First-principles data

[r2SCAN] Hf₄Pt₂In₅ (space group P2/m): a-axis length = 7.557 Å, b = 3.305 Å, unit-cell edge length c = 9.272 Å, density = 12.06 g cm⁻³, mean distance to the closest neighbouring atom = 2.807 Å, conventional unit-cell parameter β = 93.75 °
[r2SCAN] Nb₅Ru (space group P4/mmm), +2% biaxial strain in the (001) plane: a-axis length = 3.304 Å, unit-cell edge length c = 9.648 Å, density = 8.918 g cm⁻³, mean distance to the closest neighbouring atom = 2.826 Å, shortest Ru–neighbor distance in the first coordination shell = 2.802 Å, maximum distance from Ru to its first-shell neighbors = 2.802 Å
[rVV10] C13H6S12 (space group P-1): a-axis length = 6.361 Å, b = 9.058 Å, unit-cell edge length c = 17.30 Å, density = 1.959 g cm⁻³, mean distance to the closest neighbouring atom = 1.438 Å
[r²SCAN+D3(BJ)] Hf₃Zr₂SSe₉ (space group P3m1): a-axis length = 3.747 Å, unit-cell edge length c = 30.78 Å, density = 6.480 g cm⁻³, mean distance to the closest neighbouring atom = 2.656 Å
[PBEsol] CoFe (space group C2/m), +3% biaxial strain in the (001) plane: a-axis length = 9.046 Å, b = 2.498 Å, unit-cell edge length c = 4.170 Å, density = 9.335 g cm⁻³, maximum distance from Co to its first-shell neighbors = 2.498 Å, lattice strain Δd/d_0 of the (001) planes = -2.213 %; vs observed: unstrained CoFe (wairauite, Pm-3m): density 8.23 g/cm³ (calculated from X-ray cell)
[r2SCAN] Ti₈CoIr (space group P2₁/m): a-axis length = 7.147 Å, b = 3.066 Å, unit-cell edge length c = 14.30 Å, density = 6.718 g cm⁻³, mean distance to the closest neighbouring atom = 2.617 Å, conventional unit-cell parameter β = 90.09 °
[r2SCAN] LaPtGa₂ (space group Cmmm), -4.5% biaxial strain in the (010) plane: a-axis length = 4.106 Å, b = 18.93 Å, unit-cell edge length c = 4.123 Å, density = 9.809 g cm⁻³, mean distance to the closest neighbouring atom = 2.671 Å, shortest Pt–neighbor distance in the first coordination shell = 2.524 Å
[HSE06] Cu₂AlGaTe₄ (space group Pc): a-axis length = 7.382 Å, b = 8.586 Å, unit-cell edge length c = 7.384 Å, density = 5.508 g cm⁻³, mean distance to the closest neighbouring atom = 2.608 Å, conventional unit-cell parameter β = 108.9 °